crystal, symmetry, case, method, remark, result
third transition state in the aqueous cleavage of the Si-Si bond of Si(OH)3-SiH3 (a cluster model of silicon) by F⁻, -, "3 further explicit waters, etchant at 1 mol/L, associative path; at this point: H transfer", B3LYP-D4/C-PCM, -, internuclear distance of the scissile Si–Si bond to the leaving group 4.127 Å; imaginary frequency magnitude 981 1/cm
W(110) (clean surface), -, "reaction MoCl5 → MoCl4* + Cl* at a full inhibitor layer of pyrrole (bound by pyrrole → C4H4N* + ½ H2; 4.7 per nm²), less one molecule per cell,, lateral cell area: 1.48 nm²", rev-vdW-DF2//r2SCAN+rVV10, not checked against measurements, "ΔE, separated reactants → adsorbed products -2.02 eV"
"InGaZnO4 (amorphous, low density, 5.53 g/cm³)", -, "In atom (bonded to 6 O; 3.10 Å from the defect) at interstitial H (charge -1; as a hydroxyl; nearest metals In at 2.5 Å, Ga at 2.6 Å, In at 2.8 Å, In at 2.8 Å and Zn at 2.9 Å)", LAK on r2SCAN geometries, "such values missed their lab check, which had only other elements; a learned potential made the glass; it may ionize in a larger cell; metals trap two of the electrons, and in HSE06 such forms are almost never as stable as charge +1", quadrupole coupling constant C_Q of ¹¹⁵In -98 MHz
gas-phase reaction ReI2 → ReI + I, -, -, ωB97M(2)//PBE0-D3(BJ), a ground state's spin is unsure, enthalpy of bond dissociation at 298 K 327.1 kJ/mol
a shorted capacitor of polar (Pca21) Hf0.5Zr0.5O2 (111) between Ru(0001) electrodes, -, "6 cation planes thick, ordered alloy, hcp Ru strained to fit the film, abrupt single-domain model, polarization counted from cubic fluorite, polarized from bottom to top, with one O vacancy in the outermost layer at the top interface, one per 45 Å², neutral cell, planes counted from the interface that the polarization points away from", r2SCAN+rVV10, not checked against measurements, defect-induced band-edge shift in cation plane 1 (referenced to EF) -0.02 eV; defect-induced band-edge shift in cation plane 2 (referenced to EF) -0.05 eV; defect-induced band-edge shift in cation plane 3 (referenced to EF) -0.08 eV; defect-induced band-edge shift in cation plane 4 (referenced to EF) -0.10 eV; defect-induced band-edge shift in cation plane 5 (referenced to EF) -0.11 eV; defect-induced band-edge shift in cation plane 6 (referenced to EF) -0.02 eV
amorphous Al2O3 film on amorphous InGaZnO4, -, "O atom (bonded to 1 Ga at 1.97 Å, 1 Zn at 2.09 Å and 2 In at 2.11 to 2.45 Å; 1.2 Å from the defect's centre; 6.8 Å into the amorphous InGaZnO4 from the interface) at an O vacancy (charge +2; 6.4 Å into the amorphous InGaZnO4 from the interface) in a stack", HSE06 ΔSCF, atoms' shifts narrowly missed their lab check; one small model of the interface; includes a wider rearrangement of the stack; atoms move off their sites; the defect has rebonded away from its first site, O 1s chemical shift from the average binding energy in the bulk-like region of the amorphous InGaZnO4 in the absence of the defect 1.03 eV
bare Mo(110) slab, -, "O atom (bonded to C, and to 3 Mo of the surface) of intact adsorbed acetic acid, coverage = 0.89/nm2", r2SCAN+rVV10, -, O-C bond distance 1.45 Å; shortest adsorbate–surface O–Mo distance 2.13 Å; longest O–Mo bond length to the surface 2.33 Å; vertical offset Δz from the highest non-H atom of the pre-adsorption surface 1.4 Å
reaction Al(N(CH3)2)I* → AlI* + N(CH3)2* on Al-terminated θ-CuAl2(001), -, -, harmonic transition-state theory on r2SCAN+rVV10//rev-vdW-DF2, the same calculation in rev-vdW-DF2 missed its lab check on barriers, "log10 of the forward rate constant in s⁻¹ at 200 °C 1.8; log10 of the forward rate constant in s⁻¹ at 300 °C 3.9; log10 of the forward rate constant in s⁻¹ at 400 °C 5.4; log10 of the reverse rate constant in s⁻¹ at 300 °C, per site at unit coverages 7.7"
Si4O5N2 on Si(001), -, "Si dangling bond (backed by three Si, a model of the Pb1 centre) near the interface, 1.0 Å into the Si from interface 2, total charge +1, reaction: Si-H + H in a bond of the channel → bare Si + H2", r²SCAN, one path at one site in one model; the H2 is bound to the site; the same calculation in HSE06 missed its lab check, reverse barrier 0.42 eV
solid Zr(acac)3(OiPr), -, "molecular crystal, space group Pna21, 4 formula units per primitive cell", rev-vdW-DF2, -, density 1.479 g/cm³; shortest of the three unit-cell edge lengths 8.161 Å; length of the second-longest crystallographic axis 8.352 Å; largest lattice constant 29.491 Å
ZrO2 (Pca2₁), -, at zero stress, r²SCAN, not checked against measurements, K_VRH 206 GPa; shear modulus (Voigt–Reuss–Hill average) 107 GPa
"polar orthorhombic (Pca21) ZrO2 with Y on 6.25% of the cation sites, Ge on 3.12% of the cation sites and compensating vacancies on 1.56% of the O sites", -, "stress-free, one quasi-random Zr29Y2GeO63 cell, uniform polarization reversal through the tetragonal structure", r2SCAN+rVV10, -, V‡ per cation site 34.17 Å³; theoretical band-gap energy (at the transition state) 4.1 eV
"Hf0.5Zr0.5O2 with the monoclinic P21/c structure, Sr acceptors on 3.12% of the cation sublattice, O-site vacancies (1.56%) providing charge compensation", -, "Zr16Hf15SrO63 SQS supercell, one configuration, matched to the polar phase's (111) plane at +1% biaxial strain, own lowest-energy orientation", r2SCAN+rVV10, -, effective CN of O 3.3; mean bond length around O 2.123 Å
Cu2O(100) with 5.6 bridging OH per nm² (a model of copper's native oxide), -, "ethanol adsorbed, 1.43 nm² cell", transition-state theory on rev-vdW-DF2//r2SCAN+rVV10, not checked against measurements, "Ea(molecular desorption, 250 °C) in the Arrhenius rate law 0.56 eV; lg(k_des/s⁻¹), molecular desorption, T = 150 °C 9.8; lg(k_des/s⁻¹), molecular desorption, T = 250 °C 11.1; lg(k_des/s⁻¹), molecular desorption, T = 350 °C 12.0; lg(k_des/s⁻¹), molecular desorption, T = 450 °C 12.6"
Ru(0001) (clean surface), -, "reaction Ru(tmm)(CO)3 → Ru(tmm)(CO)2* + CO* (Ru(tmm)(CO)3 = tricarbonyl(trimethylenemethane)ruthenium) at a full inhibitor layer of (dimethylamino)trimethylsilane (bound by SiMe3(NMe2) → SiC5H14N* + ½ H2; 1.9 per nm²), in-plane cell area 1.57 nm², pressure of the gas 10 Pa", transition-state theory on optB88-vdW//r2SCAN+rVV10, "not checked against measurements; from a constrained structure, not a true saddle; the inhibitors move aside, over an unknown barrier; the top may be a constrained point on the way into the layer; with estimated vibrations", "Arrhenius Ea of the reaction from the adsorbed state at 250 °C 1.02 eV; log10 of the first-order rate constant for reaction of the adsorbed species, in s⁻¹, at 250 °C 2.3; log10 of the backward rate constant (s⁻¹) at 250 °C -16.9; log10 of the reactive sticking coefficient at 250 °C -12.6"
Li2AgPb, #216, -, RPBE + Boltzmann transport with electron-phonon scattering, the same calculation in r2SCAN missed its lab check, "phonon-limited electrical resistivity at 295 K 17.3 μΩ cm; carrier mean free path of the electrons at 295 K, as the ρλ product over the electron-phonon resistivity 8.01 nm"
free pair of neutral helium and tin atoms, -, "lowest-energy state found, zero impact parameter, as a function of c.m. collision energy", scalar-relativistic PBE0, not checked against measurements, minimum internuclear distance at a collision energy of 1 eV 1.766 Å; minimum internuclear distance at a collision energy of 3 eV 1.482 Å; minimum internuclear distance at a collision energy of 10 eV 1.189 Å; minimum internuclear distance at a collision energy of 30 eV 0.938 Å; minimum internuclear distance at a collision energy of 100 eV 0.670 Å; minimum internuclear distance at a collision energy of 300 eV 0.4559 Å
gas-phase dissociative ionization e⁻ + HfCl3(OPh) → HfCl3⁺ + OPh + 2 e⁻, -, -, PBE0-D3(BJ)//ωB97X-D3(BJ), not checked against measurements, minimum energy thermochemically required for the reaction at 0 K 12.23 eV
HfZrO4, #4, "Ta at an interstitial site (Ta_i), ordered phase of the alloy", DD-RSH-CAM, this charge state isn't settled, "shortest Ta–O separation, defect charge +5 1.89 Å; shortest Ta–O separation, defect charge +4 1.92 Å; shortest Ta–O separation, defect charge +1 2.10 Å"
one Mo atom on free-standing monolayer 1H-MoSe2 with O in place of one Se of the upper face, -, -, rev-vdW-DF2 on r2SCAN+rVV10 geometries, "not checked against measurements; a trap on the path costs more to leave; from below, a trap on the path costs more to leave; assumes that the spin changes freely", "out-of-plane diffusion barrier across the sheet from the top side, from the landing site 0.67 eV"
the gas-phase protolysis SiF4 + HCOOH → SiF3OCHO + HF, -, -, r2SCAN-D4//ωB97X-D3(BJ), -, enthalpy of reaction at 298 K 58.7 kJ/mol
a Ge dangling bond (backed by three Si) with added H near the interface of SiO2 on relaxed Si0.75Ge0.25(001), -, 0.6 Å into the Si0.75Ge0.25 from interface 2, r²SCAN, one site in one model; a lower structure may be missing; the same calculation in HSE06 missed its lab check, binding energy (positive if bound) relative to interstitial H 8.6 Å into the Si0.75Ge0.25 (Fermi level at the VBM of Si0.75Ge0.25) 2.02 eV; binding energy (positive if bound) relative to interstitial H 8.6 Å into the Si0.75Ge0.25 (Fermi level at mid-gap of Si0.75Ge0.25) 2.33 eV; binding energy (positive if bound) relative to interstitial H 8.6 Å into the Si0.75Ge0.25 (Fermi level at the CBM of Si0.75Ge0.25) 1.79 eV
Os, #194, "(0001) I1 intrinsic stacking fault, εzz = −3% (z ∥ plane normal), enthalpy at the corresponding fixed σzz", RPBE on r2SCAN geometries, not checked against measurements, planar fault energy 495 mJ/m²
free pair of neutral magnesium and molybdenum atoms, -, "lowest-lying state found, measured from the free-atom dissociation limit", scalar-relativistic ωB97M-V, not checked against measurements, pair interaction energy at an interatomic distance of 0.5 Å 1007.9 eV; pair interaction energy at an interatomic distance of 0.6 Å 558.1 eV; pair interaction energy at an interatomic distance of 0.7 Å 334.3 eV; pair interaction energy at an interatomic distance of 0.8 Å 215.7 eV; pair interaction energy at an interatomic distance of 0.9 Å 143.9 eV; pair interaction energy at an interatomic distance of 1 Å 97.08 eV
amorphous SiO2 with 4.1 OH per nm², -, "Cl atom (bonded to B; accepting an H bond from O; one of 3 alike) of intact adsorbed BCl3, coverage 0.69 per nm²", PBEsol ΔSCF on r2SCAN+rVV10 geometries, "its lab check passed, but had no case like this; one small patch, and a learned potential made the glass; the surface is metastable, as it has a lower form", BE(Cl 2p3/2) relative to E_vac of the surface prior to adsorption (single-line experimental calibration) 205.15 eV
the aqueous oxidation of the Si-Ge bond of SiH(GeH3)F-GeH3 (a cluster model of SiGe) by peracetic acid, -, "3 further explicit waters, etchant at 1 mol/L, multistep oxidation", ωB97M-V/SMD//B3LYP-D4, this method missed its lab check; the change with temperature is unreliable; ωB97M-V's barriers for Ge and SiGe are far above those from measured etch rates, Gibbs energy of activation at 80 °C taken as the largest increase from the reactants or any preceding minimum 88.1 kJ/mol; decadic logarithm of the Eyring–Polanyi rate per bond in s⁻¹ at 80 °C with etchant at 1 mol dm⁻³ -0.2
the gas-phase dissociative ionization e⁻ + ReI3 → ReI2 + I⁺ + 2 e⁻, -, -, PBE0-D3(BJ)//ωB97X-D3(BJ), "not checked against measurements; includes a large, rough spin-orbit shift", minimum energy thermochemically required for the reaction at 0 K 12.58 eV
clean GaN(0001)-2×2 with Ga adatoms, -, "reaction GaCl(g) → GaCl* (adsorption of a growth species), 1.05 nm² cell", rev-vdW-DF2//r2SCAN+rVV10, not checked against measurements, energy of adsorption (negative when energetically favourable) -1.54 eV
YF3 (010) surface, -, "reaction Y* + 3 F* + 3 SiCl4(g) → Y vacancy + YCl3(g) + 3 SiFCl3(g) at a top Y atom (originally bonded to 8 F), lateral cell area of 1.66 nm²", HSE06-D3(BJ)//r2SCAN+rVV10, r2SCAN+rVV10 missed its lab check on which materials etch, overall ΔE per removed atom 4.61 eV
LiNi2Si, #225, "(110) surface orientation, in-plane transport direction orthogonal to [1-10], no grain boundaries, purely diffuse surface scattering", r2SCAN + a Boltzmann size-effect model, not checked against measurements; its bulk resistivity comes from a calculation that missed its lab check, "line resistivity at 295 K (5 nm CD, aspect ratio 1) 20.0 μΩ cm; line resistivity at 295 K (10 nm CD, aspect ratio 1) 13.7 μΩ cm; line resistivity at 295 K (20 nm CD, aspect ratio 1) 10.2 μΩ cm"
SiCl2F(a) → SiCl2(a) + F(a) on the (110) face of CsCl-prototype RuSi terminated by both Ru and Si, -, -, optB88-vdW//rev-vdW-DF2, not checked against measurements, reaction energy for separately adsorbed reactants and products 0.62 eV
dangling bond of Si3≡Si• type near the Si(001)/HfO2 interface, -, "0.6 Å into the Si from interface 1, the upper (001) face of Si against HfO2, total charge 0, reaction: Si-H → H in one of that atom's back bonds", RPBE, one path at one site in one model; the same calculation in HSE06 missed its lab check, forward reaction barrier 1.35 eV; reverse barrier 0.06 eV; total-energy change from initial to final state 1.29 eV